DFT results

crystal & space group & system & method & result \\
\hline
Na3LuCl6 & R3 & neutral Cl vacancy (site 1 of 2), 30-atom cell & LDA & calculated widest DOS gap near the Fermi level EF 3.716 eV; calculated energy separation between the highest filled and lowest empty states 0.156 eV \\
HgTl₂PbBr₄ & C2/m & - & r2SCAN & cell parameter a 13.87 Å; b 4.531 Å; c-axis lattice parameter 9.455 Å; volumetric mass density 6.828 g/cc; mean nearest-neighbour (NN) spacing 3.132 Å; lattice parameter β (conventional cell) 111.5 degrees \\
La5CuBi3 & P63/mcm & Hf substituting for La (8-fold site), 1 in 20 & PBEsol & density of states N(E) averaged over approximately EF ± 0.4 eV 1.036 states/eV per atom \\
(1 0 0)-oriented ZrTi₂C₃ surface & I4/mmm & 9.4 Å thin film & HSE06 & work function φ 3.45 eV \\